Calculated properties

amorphous In-Ga-Zn-O (In:Ga:Zn = 2:1:2), In atom (neighbours O at 2.08, 2.08, 2.10 and 2.11 Å; nearest metal Zn at 3.23 Å; 4.71 Å from the defect) at an O vacancy (charge +1; the missing O was bonded to 1 In, 1 Ga and 1 Zn; nearest metals Ga at 1.7 Å, Zn at 1.9 Å, In at 2.1 Å, Zn at 3.3 Å and In at 3.4 Å)
functional: HSE06 on r2SCAN geometries
remark: a learned potential made the glass; this form is never the stable one in HSE06
integrated s spin density within the atom's PAW sphere: 0.004 electrons
spin-up minus spin-down p occupancy of the atom's PAW sphere: 0.002 electrons
on-site d spin population (PAW sphere): 0.001 electrons

Ni in place of one Si atom 4.9 Å below the Ni/Si-terminated NiSi(111) surface, lattice constants ordered b < a < c
functional: BEEF-vdW on rescaled rev-vdW-DF2 geometries
remark: the same calculation in rev-vdW-DF2 missed its lab check on pure metals
E_f(Ni_Si) referenced to solid Si and FM bulk Ni: 1.26 eV

non-crystalline HfO2 confined between the (001) faces of two TiN electrodes, added Al atom (bonded to 5 O at 1.84 to 1.92 Å; 2.6 Å into the amorphous HfO2 from the electrode's outer plane) at Al on N's site (2.6 Å into the amorphous HfO2 from the electrode's outer plane) in a stack
functional: LAK ΔSCF on r2SCAN geometries
remark: atoms' shifts narrowly missed their lab check; one small model of the interface; the stack has a lower, rebuilt form; includes a wider rearrangement of the stack; atoms move off their sites; the oxide's binding energies are probably too high
binding energy of the aluminum 2p core level from the Fermi energy, calibrated using one experimental line: 75.57 eV

SiHCl2 adsorbed on Si/Ti-terminated Ti5Si3(0001)
functional: optB88-vdW//rev-vdW-DF2
remark: the same calculation in rev-vdW-DF2 missed its lab check; the program warned about an electronic state; some starts fell apart, so it may be short-lived
formation energy w.r.t. HCl(g) + SiH4(g) + H2(g): -4.12 eV

4H-SiC [P63mc], Fe on Si's site, 4H polytype, charge -1, spin 5/2, on the hexagonal site of Si, about C3v symmetry, nucleus: Si with 4 C at 1.85 to 1.89 Å, 3.09 Å from the atom with the most spin, mean of 3 alike
functional: DD-PBE0 on HSE06 geometries
local spin population from Voronoi analysis: 0.023 electrons

gas-phase TS for protolytic formation of Ti(CH3O)Br3 from TiBr4 and CH3OH with release of HBr, along the singlet reaction coordinate
functional: ωB97X-D3(BJ)
interatomic distance R(Ti-Br) of the cleaving bond: 2.88 angstrom
Mayer bond order of the scissile titanium–bromine bond: 0.46
interatomic distance R(H-O) of the cleaving bond: 1.32 angstrom
Mayer bond order of the scissile hydrogen–oxygen bond: 0.27
bond-forming Ti···O distance: 1.86 angstrom
Ti–O Mayer bond order (forming bond): 0.77

bixbyite In2O3 [Ia-3], Si on In's site next to a vacancy of In, charge -2, on the In site with 6 O at 2.18 Å and the In site with 6 O at 2.13 to 2.23 Å
functional: r²SCAN
remark: such values missed their lab check, which had only other elements
initial-state In 3d core-level binding energy shift relative to the pristine crystal for an atom 2.7 Å from the defect center: -0.39 eV
initial-state In 3d core-level binding energy shift relative to the pristine crystal for an atom 3.0 Å from the defect center: -0.74 eV
initial-state In 3d core-level binding energy shift relative to the pristine crystal for an atom 4.2 Å from the defect center: -1.01 eV
initial-state In 3d core-level binding energy shift relative to the pristine crystal for an atom 4.3 Å from the defect center: -0.88 eV
initial-state In 3d core-level binding energy shift relative to the pristine crystal for an atom 4.5 Å from the defect center: -1.01 eV
initial-state In 3d core-level binding energy shift relative to the pristine crystal for an atom 5.0 Å from the defect center: -1.01 eV

gallium arsenide GaAs, gallium vacancy defect, charge 0, spin 3/2, about C3v symmetry, nucleus: As with 4 Ga at 2.45 to 2.47 Å, 4.02 Å from the atom with the most spin, mean of 3 alike
functional: PBEsol on HSE06 geometries
remark: not a gapped ground state in this method
local spin population from Voronoi analysis: 0.043 electrons

electron-induced cleavage of a free TiCl3(NH2) molecule into neutral TiCl3, the NH2⁺ fragment ion and 2 outgoing electrons
functional: PBE0-D3(BJ)//ωB97X-D3(BJ)
remark: not checked against measurements
0 K thermochemical limit for the reaction: 14.37 eV

amorphous Si3N4 terminated with 4.3 F atoms and 4.3 NH groups per nm², etch step (*N)2SiF2 + COF2(g) → (*N)SiF3 + *N(COF) (COF2 breaking the Si-N back bond; once the site has reacted with 1 HF), Si site with initial bond lengths Si-F 1.58, 1.58 Å and Si-N 1.72, 1.74 Å, breaking the 1.72 Å bond, 1.16 nm² cell
functional: HSE06-D3(BJ)//r2SCAN+rVV10
remark: not checked against measurements; one patch of a glass that a learned potential made; one site of one small amorphous model; the surface is metastable, as it has a lower form
reactant adsorption energy (negative if bound): -0.40 eV
ΔEr for the best of the sites examined (separated reactants to product): -1.46 eV

amorphous InGaZnO4 of low density (5.53 g/cm³), Zn atom (bonded to 3 O at 1.87 to 1.93 Å), defect-free, quenched sample 3
functional: r2SCAN with semicore states
remark: such values missed their lab check; a learned potential made the glass
⁶⁷Zn quadrupole coupling C_Q (eQV_zz/h): 54.3 MHz

amorphous In-Zn oxide (In:Zn = 2:1), O atom (bonded to 3 In and 1 Zn; 3.80 Å from the defect) at interstitial H (charge -1; as H on metal; nearest metals In at 1.8 Å, In at 2.1 Å, In at 2.7 Å, Zn at 3.1 Å and Zn at 3.4 Å)
functional: r²SCAN
remark: such values missed their lab check; a learned potential made the glass; usually not the lowest form at this charge
¹⁷O quadrupole coupling constant (C_Q): -3.88 MHz
asymmetry ηQ of the quadrupole coupling tensor: 0.85